Q: What does PET-OMat-S (machine-learned potential) give for TaNbV in Imma, orthorhombic (remark: without LO-TO splitting)?
A: The highest zone-center phonon frequency is 367 cm-1.

Task: estimate the PET-MAD-S 1.6+D3(BJ) (machine-learned potential) result for ordered In0.8Al0.2Sb in R3m, rhombohedral.
Answer: elastic constant C44 19.77 GPa, Poisson's ratio (Hill average) 0.293, Vickers hardness (empirical estimate) 3.337 GPa, longitudinal speed of sound in a polycrystal 3.720 km/s, transverse speed of sound in a polycrystal 2.011 km/s and elastic Debye temperature 207.8 K

Task: estimate the SevenNet-l3i5 (machine-learned potential) result for Ga2LuAlO6 in R3, rhombohedral.
Answer: volume 10.4 Å³/atom

Task: estimate the PBE+U result for Ca5Fe4NO13 in Pm, monoclinic.
Answer: formation energy -2.25 eV/atom

Q: What does PBE+D3 give for ordered InP0.8As0.2 in I-4, tetragonal?
A: The volume is 26.5 Å³/atom.

Task: estimate the PET-OMat-S (machine-learned potential) result for Co2NiGaN in P4/mmm.
Answer: formation energy -0.16 eV/atom

Q: What does PBEsol give for CsCuO in I4/mmm, tetragonal?
A: The formation energy is -0.98 eV/atom.

Q: What does PBEsol give for Pd3As2Se2 in C2/m, monoclinic (+3.6% shear strain between [010] and [001])?
A: The density of states within about 0.4 eV of the Fermi level is 0.389 states/eV per atom, the energy relative to the unstrained cell is 0.671 meV/atom and the shear stress is 0.311 GPa.